Hf6C5 (space group C2/m), (110) surface, 4.7 Å film by GGA-PBEsol → nearest-neighbor distance averaged over all atoms 2.145 Å, separation of the film's two opposite outermost atomic planes 3.618 Å, minimum interatomic distance 2.103 Å
ScInN2 (space group R-3m), (11-20) surface, 9.9 Å film by GGA-PBE → nearest-neighbor distance averaged over all atoms 2.167 Å, separation of the film's two opposite outermost atomic planes 8.144 Å, minimum interatomic distance 2.073 Å
Ruddlesden-Popper Ba2PbO4 (space group I4/mmm), (001) surface, 20.1 Å film by GGA-PBE → nearest-neighbor distance averaged over all atoms 2.329 Å, separation of the film's two opposite outermost atomic planes 17.77 Å, minimum interatomic distance 2.154 Å
NiCu3 (space group Pmmm), (110)-oriented surface, 8.3 Å thick film by GGA-PBE → nearest-neighbor distance averaged over all atoms 2.499 Å, separation of the film's two opposite outermost atomic planes 6.264 Å, minimum interatomic distance 2.460 Å
Y2CSe (space group R-3m), (11-20)-oriented surface, 7.4 Å thick film by GGA-PBEsol → nearest-neighbor distance averaged over all atoms 2.424 Å, separation of the film's two opposite outermost atomic planes 6.165 Å, minimum interatomic distance 2.263 Å
orthorhombic PtSi (space group Pnma), (010) surface, 3.6 Å film by GGA-PBE → nearest-neighbor distance averaged over all atoms 2.457 Å, separation of the film's two opposite outermost atomic planes 2.677 Å, minimum interatomic distance 2.457 Å
TlSbSn2O6 (space group Amm2), (010)-oriented surface, 5.8 Å thick film by GGA-PBEsol → nearest-neighbor distance averaged over all atoms 2.020 Å, minimum interatomic distance 1.953 Å
α-germanium monoselenide (space group Pnma), 2D sheet, 2L by rev-vdW-DF2 → nearest-neighbor distance averaged over all atoms 2.553 Å, z_max − z_min of the atomic positions 8.119 Å, mean spacing of neighbouring layers 5.545 Å
TiSnO4 (space group Cmmm), (010)-oriented surface, 10.1 Å thick film by GGA-PBE → nearest-neighbor distance averaged over all atoms 1.982 Å, separation of the film's two opposite outermost atomic planes 9.077 Å, minimum interatomic distance 1.861 Å
NiFe (space group Cmmm), (010) surface, 16.1 Å film by GGA-PBE → nearest-neighbor distance averaged over all atoms 2.492 Å, separation of the film's two opposite outermost atomic planes 14.26 Å, minimum interatomic distance 2.464 Å
RuCuAl4 (space group I422), (100)-oriented surface, 6.0 Å thick film by GGA-PBE → nearest-neighbor distance averaged over all atoms 2.514 Å, separation of the film's two opposite outermost atomic planes 4.737 Å, minimum interatomic distance 2.495 Å
Zr3TiSe8 (space group Pmm2), sheet, 2 layers by PBE+D3(BJ) → nearest-neighbor distance averaged over all atoms 2.559 Å, z_max − z_min of the atomic positions 13.76 Å, mean spacing of neighbouring layers 7.725 Å